Simulation summary

Formula & Space group & System & Method & Result & lab value \\
\hline
B2 CoFe(110) slab & Pm$\bar{3}$m, no. 221 & 6.0 Å film & PBE & work function φ 4.8 eV & - \\
TaNbC & P3m1, no. 156 & neutral Ta vacancy, 27-atom cell, from the pure elements & PBEsol & formation enthalpy 5.2 eV & - \\
ScAuGe(110) slab & F$\bar{4}$3m, no. 216 & 8.9 Å film & PBE+rVV10L & work function φ 4.1 eV & - \\
GaAl$_2$As$_3$ & Immm, no. 71 & - & r2SCAN & DOS near E$_F$ (about ±0.2 eV) 0.436 states/eV per atom & - \\
WSSe & R3m, no. 160 & - & PBE+rVV10L & direction-averaged hole mass m$_h$ (harmonic mean) 0.704 m0 & - \\
Sn$_2$S$_3$Se & P3m1, no. 156 & vanadium substituting for Sn (next to 3 S and 3 Se), 1 in 8 & PBE+D3(BJ) & substitution energy E$_{sub}$ -0.5 eV & - \\
anatase TiO2 & I41/amd & (110) surface, 12.0 Å film & HSE06 & computed E$_{gap}$ 3.8 eV & bulk TiO2 (anatase, I41/amd): band gap 3.2 eV (bulk) \\
NaNbSe$_2$(11$\bar{2}$0) slab & P6$_3$/mmc, no. 194 & 8.8 Å film & PBEsol & surface formation energy 1.1 J/m² & - \\